Computed values

Task: estimate the PET-OMat-S (machine-learned potential) result for W₂CrReO₁₂ (space group I4/mmm) (remark: doubtful: the cell and its end members may not have kept one structure).
Answer: energy of mixing from WReO6 and WCrO6 in the P4/mmm structure -71.06 meV/atom